DFT results

CHNH2* → NH2* + CH* on Pt(111) by harmonic transition-state theory on optB88-vdW//rev-vdW-DF2 (remark: the same calculation in rev-vdW-DF2 missed its lab check on barriers) -> log10 of the forward rate constant in s⁻¹ (200 °C) 1.4, log10 of the forward rate constant in s⁻¹ (300 °C) 3.6, log10 of the forward rate constant in s⁻¹ (400 °C) 5.2, log10 of the backward rate constant in s⁻¹ (300 °C, per site at unit coverages) 2.5
bare W(110) slab, reaction AlMe2(OiPr) → AlC4H10O* + CH3* (AlMe2(OiPr) = isopropoxodimethylaluminium) at a full inhibitor layer of aniline (bound by aniline → C6H6N* + ½ H2; 2.0 per nm²), less one molecule per cell,, at a gas pressure of 10 Pa, in a 1.48 nm² simulation cell by transition-state theory on r2SCAN+rVV10 (remark: not checked against measurements; from a constrained structure, not a true saddle; the product can fall back, so it assumes a further step that takes 1 s; with estimated vibrations) -> log10 of the net rate per site in s⁻¹, ignoring competing reactions (150 °C) 4.3, log10 of the net rate per site in s⁻¹, ignoring competing reactions (250 °C) 4.1, log10 of the net rate per site in s⁻¹, ignoring competing reactions (350 °C) 3.6
gaseous GaF2⁺, singlet, cation of: gallium difluoride by ωB97X-D3(BJ) -> harmonic wavenumber (mode 1 of 4 in ascending order) 171 cm-1, harmonic wavenumber (mode 2 of 4 in ascending order) 174 cm-1, harmonic wavenumber (mode 3 of 4 in ascending order) 739 cm-1, harmonic wavenumber (mode 4 of 4 in ascending order) 929 cm-1
free-standing (010) slab of polar orthorhombic (Pca21) Hf0.5Zr0.5O2 with 7 cation layers, polar axis along c, alternating Hf and Zr planes, clean surfaces by r2SCAN+rVV10 (remark: not checked against measurements) -> polar displacement in the film's middle as a share of the bulk's (along the bulk's direction) 102 %, polar displacement of the cations relative to the anions in the film's middle (in-plane magnitude) 0.295 Å, polar displacement of the cations relative to the anions in the film's middle (out-of-plane magnitude) 0.002 Å